DFT results

## tetragonal Al₂TeS₂(114) surface (space group I4₁md)
DFT (r2SCAN) results
remark: may be polar
surface energy per unit area: 0.70 J m-2

## orthorhombic Hf₃Re intermetallic (space group Immm), (010) facet
DFT (r2SCAN) results
surface energy per unit area: 2.13 J m-2

## CuIn8(PF6)7F6 (space group P1), (001) surface
DFT (r2SCAN) results
remark: perhaps lowered by a distortion
surface energy per unit area: 0.16 J m-2

## Cr3Si-type Nb₃Pt(111) surface
DFT (PBEsol) results
surface energy per unit area: 2.71 J m-2

## orthorhombic hafnium zirconium nitride HfZrN(021) surface (space group Pmn2₁)
DFT (r2SCAN) results
surface energy per unit area: 2.00 J m-2

## SbSe2 (space group C2/m), (001) surface
r2SCAN+rVV10 results
surface energy per unit area: 0.21 J m-2

## NaGeTe2 (space group P-1), (100) surface
r2SCAN+rVV10 results
surface energy per unit area: 0.27 J m-2

## tetragonal TiNi₂Rh intermetallic (space group P4/mmm), (101) facet
DFT (r2SCAN) results
surface energy per unit area: 2.69 J m-2